r²SCAN molecular dynamics predicts that the recoil ejection of Cu from the surface of initially bare Cu(111), then modified (added O: 1.5 per nm²) (kick along the outward normal to the Cu atom, which has 9 Cu-Cu and 1 Cu-O bonds to the surface and lies 1.09 Å below the highest atom, 0.66 nm² cell at 0 K) (remark: not checked against measurements) has an estimated outward kinetic energy of the ejected Cu atom after a recoil of 6.243 eV of 0.14 eV, an estimated outward kinetic energy of the ejected Cu atom after a recoil of 6.683 eV of 0.87 eV and an estimated outward kinetic energy of the ejected Cu atom after a recoil of 7.546 eV of 2.00 eV.